Compound  Symmetry  System  Functional  Remark  Result
crystalline germanium (Fd-3m) with 8.1×10²⁰ cm⁻³ of arsenic impurities occupying 1.85% of the lattice sites  -  periodic array of neutral dopants, at the undoped r2SCAN lattice, no spin-orbit coupling, conduction band edge taken at L  r²SCAN  the same calculation in HSE06 missed its lab check; the Fermi level is uncertain; the sampled k-points may miss some valleys  ε<sub>F</sub> − ε<sub>v</sub> 0.855 eV; energy upshift ΔE of the fundamental absorption edge 0.495 eV
O vacancy in an a-HfO<sub>2</sub> stack contacted on both sides by TiN(001) electrodes  -  4.3 Å from the electrode's outer plane at interface 2, in the amorphous HfO2, at a site bonded to 3 Hf, 8.6×10¹³ per cm²  HSE  one site in one model; only its sign was checked against measurements  change in n-type Schottky barrier height, ΔSBH_n (positive with rising EWF) 0.00 eV
rutile-structured TiO<sub>2</sub> with La-for-Ti and Cl-for-O substitutions (1 and 1, respectively, per 8-f.u. supercell)  -  lowest arrangement found, stress-free, space group Imm2, the ideal rutile cell's axes a ≤ b  DFT-LDA  not checked against measurements  cell length a 4.840 Å; b 4.840 Å; unit cell parameter c 3.021 Å; formula-unit volume 35.08 Å³; maximum deviation of the cell angles from 90° 7.5 °
gas-phase dissociation BCl2(OEt) → BCl(OEt) + Cl  -  -  B2GP-PLYP-D3(BJ)//ωB97X-D3(BJ)  not checked against measurements  D_0 5.07 eV
gaseous Bi(OMe)3⁻  -  doublet, anion of: trimethoxobismuth  ωB97X-D3(BJ)  -  Hirshfeld charge on Bi 0.36 e; lowest Hirshfeld charge on a single methoxo ligand -0.50 e; highest sum of Hirshfeld atomic charges within one methoxide ligand -0.36 e; Hirshfeld spin population on the Bi atom 0.80; minimum Hirshfeld spin on an individual OCH₃ fragment 0.06; highest net spin population on one methoxy moiety from Hirshfeld partitioning 0.08
LaCl<sub>3</sub>(10-10) facet  -  reaction La(PMe3)* + PMe3(g) → La(PMe3)2* at a top La atom (originally bonded to 8 Cl), 1.96 nm² cell  r2SCAN+rVV10  not checked against measurements; a state may be metastable  ligand-uptake reaction energy 0.16 eV
gas-phase dissociation InH(NMe2) → In(NMe2) + H  -  -  PBE0-D3(BJ)//ωB97X-D3(BJ)  not checked against measurements  D_0 1.05 eV
the aqueous oxidation of the Ge-Si bond of Ge(SiH3)(OH)2-SiH3 (a cluster model of SiGe) by peracetic acid  -  3 further explicit waters, etchant at 1 mol/L, an alternative to the lowest path found, multistep oxidation  r2SCAN-D4/SMD//B3LYP-D4  this method missed its lab check; ωB97M-V's barriers for Ge and SiGe are far above those from measured etch rates  effective activation Gibbs energy at 25 °C (maximum rise above the lowest preceding minimum, reactants included) 67.0 kJ/mol
NH<sub>3</sub>* dissociation into NH<sub>2</sub>* + H* on the Ir(111) surface at an acac coverage of 3.1 nm⁻²  -  1.61 nm² cell, acac: acetylacetonate  harmonic transition-state theory on RPBE//rev-vdW-DF2  the layer rearranges into a lower form than its reference; the layer has a lower arrangement that the search missed; the search may have missed a lower arrangement of the layer  log10 of the reverse rate constant in s⁻¹ at 300 °C, per site at unit coverages 8.6
α-cristobalite SiO<sub>2</sub>(101) slab with single (Q3) silanols at a coverage of 4.9 nm⁻²  -  surface O atom (bonded to H and Si, and to Ru of the adsorbate; 0.3 Å below the adsorbate-free surface's top heavy atom) beside the adsorbed product of the step Ru(chd)(CO)3 → Ru(chd)(CO)2* + CO (chd = 1,3-cyclohexadiene), coverage 0.61 per nm²  HSE06 ΔSCF on r2SCAN+rVV10 geometries  its lab check passed, but had no case like this; the product may have lower forms  BE(O 1s) relative to E<sub>vac</sub> of the surface prior to adsorption (single-line experimental calibration) 538.78 eV; O 1s CLS relative to the substrate component 0.83 eV
gas-phase ligand exchange Cu(acac)2 + SiH2Cl2 → Cu(acac)Cl + SiH2ClOC(CH3)(CHC(CH3)(O))  -  acac: acetylacetonate  r2SCAN-D4//ωB97X-D3(BJ)  not checked against measurements  H(TS) − H(separated reactants) at 298 K on the doublet (S = 1/2) surface 55.1 kJ/mol
fluorinated monoclinic HfO2(-111), with 18.3 F per nm²  -  surface Hf atom (bonded to 5 F and 3 O; 2.1 Å below the adsorbate-free surface's top heavy atom) beside reacted HfI4 (split into HfI3 (on F) and I (on Hf)), coverage 0.76 per nm²  PBEsol ΔSCF on r2SCAN+rVV10 geometries  its lab check passed, but had no case like this; the surface is metastable, as it has a lower form; its calibration, in a metal, may not carry over; other products may be lower; less sure for a transition metal in a compound  BE(Hf 4f7/2) relative to E<sub>vac</sub> of the surface prior to adsorption (single-line experimental calibration) 23.69 eV
W-doped InGaZnO<sub>4</sub> (R3m, 11.1% of Ga sites substituted, 1.4×10²¹ cm⁻³)  -  crystal with Ga and Zn in separate layers, periodic array of neutral dopants, at the undoped r2SCAN lattice, site symmetry m, no spin-orbit coupling  HSE06 on r2SCAN geometries  not checked against measurements  calculated E<sub>g</sub> (undoped host) 2.995 eV
hydroxylated α-Al<sub>2</sub>O<sub>3</sub>(0001) slab carrying 15.3 bridging OH groups per square nanometer of surface  -  C atom (in C7H9Ru; bonded to 3 C and Ru) of the adsorbed product of the step O-H* + Ru(EtCp)2 → O-Ru(EtCp)* + EtCpH, coverage 0.73 per nm²  HSE06 ΔSCF on r2SCAN+rVV10 geometries  its lab check passed, but had no case like this; the product may have lower forms  BE(C 1s) relative to E<sub>vac</sub> of the surface prior to adsorption (single-line experimental calibration) 289.03 eV
amorphous HfSiO4  -  one He atom, at one cell's lowest site, centred 2.76 Å from the nearest atom of the undisturbed glass, closest contact He to O 2.76 Å  rev-vdW-DF2 on r2SCAN+rVV10 geometries  not checked against measurements; a learned potential made the glass  binding energy of the dissolved species in the host (free gas as zero, negative if bound) -0.03 eV
ruthenium metal  P6<sub>3</sub>/mmc, hexagonal  free-standing 0.43 nm thick (0001) film, 2 atomic layers, 300 K, current along [11-20]  PBEsol + non-self-consistent spin-orbit coupling on rescaled r2SCAN geometries  not checked against measurements  Sharvin conductance per unit width 8.52 G₀/nm; Sharvin conductance per unit area 1.56 ×10¹⁵ S/m²; per-area ballistic conductance ratio (G/A)/(G/A)_bulk 1.07; σ/σ<sub>bulk</sub> in the constant relaxation time approximation with τ = τ<sub>bulk</sub> 0.794
cobalt metal  P6<sub>3</sub>/mmc, hexagonal  cleavage through a sheet of interstitial H in the (0001) plane, 19.12 H per nm² or 1 per primitive cell of the plane, neutral cell, cut between atomic planes 1.98 Å apart  r2SCAN on rescaled PBEsol geometries  not checked against measurements  relaxed cleavage energy (sum over both faces) 2.69 J/m2
substitutional Pt atom in the top layer of Mo(100)  -  -  rev-vdW-DF2  -  Δz of Pt from the topmost clean-surface atoms (positive outward) -0.03 Å; off-site displacement of Pt 0.22 Å; distance between Pt and the closest Mo atom 2.68 Å; atoms-in-molecules (AIM) charge of platinum -1.02 e; largest host-lattice atomic displacement u<sub>max</sub> 0.28 Å
MgO  Fm-3m  Ag on Mg's site, in its lowest form at each charge  HSE  not checked against measurements  hydrostatic strain-induced shift in formation energy for charge state q = -1 at ΔV/V = -1.5%, with E<sub>F</sub> at the valence band maximum 190 meV; hydrostatic strain-induced shift in formation energy for charge state q = -1 at ΔV/V = +1.5%, with E<sub>F</sub> at the valence band maximum -184 meV; strain-induced change in formation energy of the defect in charge state -1 with the Fermi level at the valence band maximum, most favourable orientation, (001) biaxial strain of -2% 304 meV; strain-induced change in formation energy of the defect in charge state -1 with the Fermi level at the valence band maximum, most favourable orientation, (001) biaxial strain of +2% -354 meV; E<sub>form</sub>(ε = -1%) − E<sub>form</sub>(ε = 0), uniaxial σ ∥ [110], q = -1, E<sub>F</sub> = E<sub>V</sub>, lowest-energy orientation 47 meV; E<sub>form</sub>(ε = +1%) − E<sub>form</sub>(ε = 0), uniaxial σ ∥ [110], q = -1, E<sub>F</sub> = E<sub>V</sub>, lowest-energy orientation -127 meV
short-circuited Mo(110)/HfO<sub>2</sub>(100)/Mo(110) capacitor with a tetragonal (P42/nmc) film  -  8 cation planes thick, clamped to the polar phase's lattice, pseudocubic indices, fourfold axis in the plane along the polar phase's long axis, bcc Mo strained to fit the film, abrupt single-domain model  LDA on r2SCAN+rVV10 geometries  the same calculation in HSE06 missed its lab check  two-interface average electron barrier Φ<sub>e</sub> 1.11 eV; p-type SBH (average of both contacts) 3.24 eV
gas-phase reaction [Zr(NCO)4]2 → 2 Zr(NCO)4  -  -  a collision-limit estimate on ωB97M(2)//PBE0-D3(BJ)  not checked against measurements  log10(k∞,max/s⁻¹) at 200 °C 6.2; log10(k∞,max/s⁻¹) at 300 °C 8.3; log10(k∞,max/s⁻¹) at 400 °C 9.9
wurtzite AlN alloyed with Li and Hf at 2.08% and 4.17% of the cation sites, respectively  -  stress-free, one quasi-random Al45Hf2LiN48 cell  r2SCAN+rVV10  -  mass density 3.686 g/cm^3; effective polar optical phonon frequency in the plane normal to c 662 cm⁻¹; effective polar phonon frequency (∥ c) 592 cm⁻¹
Si–Cl bond cleavage on electron attachment to gas-phase SiCl giving Cl⁻ and neutral Si  -  -  CCSD(T)//ωB97X-D3(BJ)  not checked against measurements  thermochemical threshold E<sub>th</sub>(0 K) 0.80 eV
4H-carborundum  -  Cl–vacancy complex (Cl<sub>C</sub>–Vac<sub>Si</sub>), 4H polytype, charge 0, spin 1/2, on the hexagonal site of C and the quasi-cubic site of Si, about C1 symmetry, nucleus: C with 3 Si at 1.83 to 1.84 Å, with the most spin  r2SCAN on HSE06 geometries  -  local spin population from Voronoi analysis 0.608 electrons